transition-state theory on r2SCAN+rVV10 predicts that the reaction [C5H7O2]* + Hf(OtBu)4 → OtBu* + [C5H7O2]Hf(OtBu)3* (Hf(OtBu)4 = tetrakis(tert-butoxo)hafnium) at a full inhibitor layer of acetylacetone (enol) (bound by Hacac + OH* → C5H7O2* + H2O; 3.3 per nm²), less one molecule per cell, on non-crystalline HfO2 with 6.7 surface OH groups per square nanometer (cell footprint 1.19 nm², gas pressure set to 10 Pa) (remark: not checked against measurements; an unconfirmed saddle; crowded by its periodic images; one patch of a glass that a learned potential made; the product can fall back, so it assumes a further step that takes 1 s; with estimated vibrations) has a log10 of the net rate per site in s⁻¹ at 150 °C, for this reaction in the absence of competing ones of -22.5, a log10 of the net rate per site in s⁻¹ at 250 °C, for this reaction in the absence of competing ones of -22.3 and a log10 of the net rate per site in s⁻¹ at 350 °C, for this reaction in the absence of competing ones of -22.2.
transition-state theory on r2SCAN+rVV10 predicts that the reaction [C4H7O2]* + MoCl5 → Cl* + [C4H7O2]MoCl4 at a full inhibitor layer of butanoic acid (bound by nPrCOOH + OH* → C4H7O2* + H2O; 3.4 per nm²), less one molecule per cell, on non-crystalline SiO2 with 4.1 surface OH groups per square nanometer (cell footprint 1.45 nm², gas pressure set to 10 Pa) (remark: not checked against measurements; one patch of a glass that a learned potential made; the slab has a lower form; with estimated vibrations) has a log10 of the net rate per site in s⁻¹ at 250 °C, for this reaction in the absence of competing ones of -8.3, a log10 of the net rate per site in s⁻¹ at 400 °C, for this reaction in the absence of competing ones of -6.6 and a log10 of the net rate per site in s⁻¹ at 550 °C, for this reaction in the absence of competing ones of -5.5.
transition-state theory on rev-vdW-DF2//r2SCAN+rVV10 gives the reaction Hhfac → hfac* + H* (by O-H scission, opening one of the surface's Si-N bonds; Hhfac = hexafluoroacetylacetone (enol)) on amorphous Si3N4 with 4.3 NH2 and 4.3 NH per nm² (1.16 nm² cell, gas at 10 Pa) (remark: this method missed its lab check on sticking probabilities; its edge-sharing tetrahedra may be unusually reactive; one patch of a glass that a learned potential made; the product can fall back, so it assumes a further step that takes 1 s; the slab has a lower form; with estimated vibrations) a log10 of the net rate per site in s⁻¹ at 150 °C, for this reaction in the absence of competing ones of -6.8, a log10 of the net rate per site in s⁻¹ at 250 °C, for this reaction in the absence of competing ones of -8.2, a log10 of the net rate per site in s⁻¹ at 350 °C, for this reaction in the absence of competing ones of -9.1 and a log10 of the net rate per site in s⁻¹ at 450 °C, for this reaction in the absence of competing ones of -9.7.
transition-state theory on optB88-vdW//r2SCAN+rVV10 predicts that the reaction Ru(EtCp)2 → C14H17Ru* + H* (by C-H scission; Ru(EtCp)2 = bis(ethylcyclopentadienyl)ruthenium) at a full inhibitor layer of butylphosphonic acid (bound by BuPO3H2 → PC4H10O3* + ½ H2; 5.4 per nm²), less one molecule per cell, on bare Cu(111) slab (cell footprint 1.48 nm², gas pressure set to 10 Pa) (remark: not checked against measurements; an unconfirmed saddle; assumes that the H is carried off; the inhibitors move aside, over an unknown barrier; the reference layer relaxed to a lower form; with estimated vibrations) has a log10 of the net rate per site in s⁻¹ at 150 °C, for this reaction in the absence of competing ones of -24.6, a log10 of the net rate per site in s⁻¹ at 250 °C, for this reaction in the absence of competing ones of -20.0 and a log10 of the net rate per site in s⁻¹ at 350 °C, for this reaction in the absence of competing ones of -16.9.
transition-state theory on rev-vdW-DF2//r2SCAN+rVV10 gives the reaction [C6H13S]* + HfCp(NMe2)3 → NMe2* + [C6H13S]Hf(C5H5)(NMe2)2 (HfCp(NMe2)3 = (cyclopentadienyl)tris(dimethylamido)hafnium) at a full inhibitor layer of hexanethiol (bound by HexSH → C6H13S* + ½ H2; 5.7 per nm²) on bare Ru(0001) slab (cell footprint 1.57 nm², gas pressure set to 10 Pa) (remark: not checked against measurements; from a constrained structure, not a true saddle; the final products' energy is unknown; with estimated vibrations) a log10 of the net rate per site in s⁻¹ at 150 °C, for this reaction in the absence of competing ones of -119.6, a log10 of the net rate per site in s⁻¹ at 250 °C, for this reaction in the absence of competing ones of -98.1 and a log10 of the net rate per site in s⁻¹ at 350 °C, for this reaction in the absence of competing ones of -83.4.
transition-state theory on HSE06-D3(BJ)//r2SCAN+rVV10 predicts that the reaction O-H* + MoCl5 → O-MoCl4* + HCl at a full inhibitor layer of (dimethylamino)trimethylsilane (bound by SiMe3(NMe2) + H* → SiC3H9* + C2H7N; 2.7 per nm²) on non-crystalline Al2O3 with 7.2 surface OH groups per square nanometer (cell footprint 1.11 nm², gas pressure set to 10 Pa) (remark: not checked against measurements; one patch of a glass that a learned potential made; the slab has a lower form; with estimated vibrations) has a log10 of the net rate per site in s⁻¹ at 250 °C, for this reaction in the absence of competing ones of -4.3, a log10 of the net rate per site in s⁻¹ at 400 °C, for this reaction in the absence of competing ones of -3.6 and a log10 of the net rate per site in s⁻¹ at 550 °C, for this reaction in the absence of competing ones of -3.1.
transition-state theory on rev-vdW-DF2//r2SCAN+rVV10 gives the reaction nPrCOOH → C4H7O* + O* + H* (in which further bonds part too; nPrCOOH = butanoic acid) on bare W(110) slab (cell footprint 1.13 nm², gas pressure set to 10 Pa) (remark: this method missed its lab check on sticking probabilities; other bonds change too; the adsorbed molecule has a nearly broken bond; with estimated vibrations) a log10 of the net rate per site in s⁻¹ at 150 °C, for this reaction in the absence of competing ones of 4.4, a log10 of the net rate per site in s⁻¹ at 250 °C, for this reaction in the absence of competing ones of 4.4, a log10 of the net rate per site in s⁻¹ at 350 °C, for this reaction in the absence of competing ones of 4.4 and a log10 of the net rate per site in s⁻¹ at 450 °C, for this reaction in the absence of competing ones of 4.3.